Calculated properties

amorphous 3:2:1 indium-gallium-zinc oxide, 24 Ga atoms, melt-quench model no. 3, without defects by r²SCAN with semicore states (remark: such values missed their lab check; a learned potential made the glass) → overall mean magnitude of the ⁷¹Ga NMR quadrupolar coupling C_Q 18.0 MHz, mean absolute ⁷¹Ga quadrupolar coupling constant C_Q over the 14 sites coordinated by 4 O atoms 18.6 MHz, mean absolute ⁷¹Ga quadrupolar coupling constant C_Q over the 10 sites coordinated by 5 O atoms 17.0 MHz
reaction Cu(cyclo[CH2CH2CHCHCH2CHCHCH])(hfac)* → Cu(hfac)* + cyclo[CH2CH2CHCHCH2CHCHCH]* on Al/Cu-terminated η2-CuAl(001) (axes b < c < a), hfac: hexafluoroacetylacetonate by r²SCAN+rVV10//rev-vdW-DF2 (remark: this method puts whole depositions too far uphill; close to its periodic image, so may depend on the cell's size) → surface reaction energy ΔE, each adsorbate in its own cell -0.05 eV
cubic SrTiO3 (Pm-3m) with Sb/(Sb+Ti) = 6.25% (1.0×10²¹ cm⁻³), regularly spaced neutral dopants, constrained to the pristine r2SCAN cell, no SO coupling by HSE06 on r²SCAN geometries (remark: this method missed its lab check; forms that distort the whole host were lower) → calculated change in E_g on adding as many electrons to the undoped host in jellium 0.056 eV, m*_opt (undoped host + jellium, same electron concentration) 0.682 m0, unscreened ħω_p (undoped host, same electron count, jellium background) 1.46 eV
AlMe2(OiPr) adsorbed on Si(111), with one CH3 on each top Si atom, not dissociated, surface concentration 0.87E14 cm-2 by HSE06-D3//r²SCAN+rVV10 (remark: not checked against measurements; counts from the monomer, though the vapour can be largely dimers) → adsorption energy (negative if bound) -0.55 eV